Computed values

formula; symmetry; system; functional; result
orthorhombic dinickel silicide; Pnma, no. 62; point defect Cr(Si); r2SCAN; "Cr Bader charge 0.82 e; atomic magnetic moment of chromium 2.92 μ_B; Ω_rel 2.9 Å3; nearest Cr–Ni separation 2.39 angstrom; nearest Cr–Si separation 2.90 angstrom"
hexagonal niobium diboride; P6/mmm, no. 191; vacancy-mediated migration of chromium, on the Nb sublattice, in a pair with one Nb vacancy; r2SCAN; "QTAIM charge of Cr in the ground-state configuration 1.10 e; Cr magnetic moment in the lowest-energy configuration 2.73 μ_B; ground-state relaxation volume -6.9 Å3; shortest Cr-B distance in the lowest-energy state 2.41 angstrom; shortest Cr-Nb distance in the lowest-energy state 3.10 angstrom"
IrAl; Pm-3m; Cr on Ir's site; r2SCAN; "Cr Bader charge -0.62 e; atomic magnetic moment of chromium 0.97 μ_B; Ω_rel -1.7 Å3; nearest Cr–Al separation 2.53 angstrom; nearest Cr–Ir separation 3.00 angstrom"